Mn2PBr [Cm] (+2% uniaxial strain along [100], other dimensions held) was studied in HSEsol, where its largest atomic spin magnetic moment equals 4.188 μ_B.
Ga₂NAs [P3m1] (uniaxially strained by -1% along [112̄0]) was studied in PBE, where its density of states within about 0.2 eV of the Fermi energy equals 0.143 states/eV per atom, its E(ε) − E(0) equals 0.661 meV atom⁻¹ and its axial stress under uniaxial loading (tensile positive) equals -1.094 GPa.
Within PBE, Pd₄GeSi [Pmmn] is found to have a density of states within about 0.4 eV of the Fermi energy of 0.472 states/eV per atom.
Within rigid-ion Morse (force field), BaCaZr₂O₆ [Imm2] (uniaxially strained by -2.25% along [100]) is found to have a volume of 13.9 Å3/atom.
Within PBEsol, TiTa₂V₅C₄ [P3m1] is found to have a cell parameter a of 2.951 Å, a lattice parameter c of 18.54 Å, a mass per unit volume of 8.463 g/cm^3, a mean nearest-neighbour (NN) spacing of 2.052 Å, a minimum distance from Ti to its nearest neighbors of 2.107 Å and a longest Ti bond length in the first coordination shell of 2.107 Å.
Within rSCAN, Nb₃Mo₃PtAl [Pmm2] (uniaxially strained by -1% along [100]) is found to have a density of states within about 0.2 eV of the Fermi energy of 1.091 states/eV per atom.
Al3As2Sb [I-4m2] (on the lattice of Ga3As2Sb) was studied in PBE, where its lowest zone-centre optic mode frequency (negative when imaginary) equals 72.38 cm-1.
Within PBE+D3, GaBP₂ [P3m1] is found to have a volume of 15.7 Å3/atom.
Within r²SCAN, GeBi₂Ga₂Te₇ [P3̄m1] is found to have a density of states within about 0.4 eV of the Fermi energy of 0.289 states/eV per atom.
In₄AlAs₂Sb₃ [R3m] was studied in LDA, where its volume equals 30.4 Å3/atom.
HfZrSi₂O₈ [I4̄m2] ((110) in-plane biaxial strain of -3%) was studied in PBEsol, where its strain along the (110) plane normal equals 3.611 %.
NiCuSn₃ [P3m1] was studied in PET-OMat-S (machine-learned potential), where its bulk modulus B equals 64 GPa.
Within PBEsol, Sc₃GaN₄ [C2/m] is found to have a mass per unit volume of 5.028 g/cm^3, a mean nearest-neighbour (NN) spacing of 2.184 Å, a cell parameter a of 10.29 Å, a lattice constant b of 3.121 Å, a lattice parameter c of 5.427 Å and an angle between the a and c axes of the conventional cell of 99.01 deg.
Pb₄Sb₂S₅Te₂ [R3̄m] (uniaxially strained by -2.4% along [11̄00]) was studied in vdW-DF-cx, where its computed bandgap energy equals 0.26 eV.
Within GW (G0W0@PBE), α-quartz GeO2 [P3121] is found to have a computed minimum direct energy gap of 5.779 eV. As measured, it has a band gap of 6.6 eV (hexagonal, quartz type).
Zr₃Si₃N₈ [R3̄m] was studied in PET-OMat-S (machine-learned potential), where its G_VRH equals 111.1 GPa, its Hill-averaged Young's modulus equals 285.3 GPa, its elastic stiffness constant C11 equals 374.4 GPa, its elastic stiffness constant C12 equals 151.3 GPa, its elastic stiffness constant C13 equals 123.7 GPa and its elastic stiffness constant C33 equals 438.8 GPa.
Sn4S2TeSe [Pm] (+2.4% biaxial strain in the (001) plane, other dimensions held) was studied in rVV10, where its direction-averaged hole mass m_h (harmonic mean) equals 1.315 m_0, its E(ε) − E(0) equals 7.362 meV atom⁻¹ and its ⟨σ_∥⟩ (tension positive) equals 1.572 GPa.
Within PET-OMAD-S+D3(BJ) (machine-learned potential), CdZnF₄ [Cmmm] (uniaxially strained by -1% along [100]) is found to have an E(ε) − E(0) of 0.442 meV atom⁻¹ and an axial stress under uniaxial loading (tensile positive) of -1.067 GPa.
Sc3In2N5 [R-3m] (+0.8% biaxial strain in the (0001) plane) was studied in PBEsol, where its strain along the (0001) plane normal equals -0.415 %.
RbKS₃ [Cmc2₁] was studied in HSE06@PBE, where its computed minimum direct energy gap equals 2.452 eV.
Within LDA, SiGe [Ama2] (applied [001]–[010] shear of +1.5%) is found to have a lowest zone-centre optic mode frequency (negative when imaginary) of 71.74 cm-1.
Within PBEsol, a 2D sheet of Pt₂STe is found to have a cell parameter a of 3.739 Å, a mean nearest-neighbour (NN) spacing of 2.450 Å, a vertical distance between the top and bottom atoms of 3.873 Å, a minimum distance from Te to its nearest neighbors of 2.577 Å and a longest Te bond length in the first coordination shell of 2.577 Å.
RuCo₂MnNi₄ [P4̄m2] was studied in PBE, where its density of states within about 0.2 eV of the Fermi energy equals 1.094 states/eV per atom, its spin polarisation in the vicinity of the Fermi level equals 3.48 % and its largest atomic spin magnetic moment equals 3.433 μ_B.
GeSi2N4 [Pm] (+3.38% shear strain between [001] and [010]) was studied in HSE06@PBE, where its computed bandgap energy equals 5.18 eV.
Within HSE06, a sheet of GeSb2Se2Te2 (+0.75% uniaxial strain along a shortest lattice vector) (remark: doubtful: the step to a band edge, which was taken from another method's bands, may not hold here) is found to have a VBM depth below vacuum of 5.80 eV.
InGaSe2 [P63mc] was studied in PBE+D4, where its effective mass of electrons equals 0.08 m_0.
Sr₂HfTiO₆ [Amm2] was studied in PBE, where its bulk modulus B equals 129 GPa.
PdFe [Pm-3m] (on the lattice of CoFe) was studied in LDA, where its mean nearest-neighbour (NN) spacing equals 2.394 Å and its mean distance between the palladium site and the 8 closest atoms equals 2.394 Å.
LiAgF₄ [P2₁/c] was studied in r²SCAN (remark: doubtful), where its effective mass of electrons equals 3.64 m_0.
Within r²SCAN, TaW5CN5 [P3m1] is found to have a formation energy from the elements of -0.02 eV atom⁻¹.
LaCu₂ [P6/mmm] ((112̄0) in-plane biaxial strain of -1%) was studied in PBEsol, where its density of states within about 0.2 eV of the Fermi energy equals 0.610 states/eV per atom, its ⟨v_F⟩ equals 5.363 10⁵ m/s, its E(ε) − E(0) equals 1.178 meV atom⁻¹ and its ⟨σ_∥⟩ (tension positive) equals -0.932 GPa.
HfSn₃O₈ [P4̄m2] was studied in HSE06@PBE, where its computed minimum direct energy gap equals 2.988 eV.